Simulation summary

Formula; Space group; System; Functional; Remark; Highest phonon wavenumber at q = 0 (without LO–TO splitting) [cm^-1]
rhombohedral CsAuBr6; #148; -; r²SCAN; without LO-TO splitting; 219
orthorhombic Cl3F; #36; -; PBEsol+D3; without LO-TO splitting; 516
tetragonal Mg4GeS5; #79; -; r²SCAN; without LO-TO splitting; 294
rhombohedral Si3Ge3N8; #166; on the lattice of Zr3Si3N8; HISS+SOC; without LO-TO splitting; 767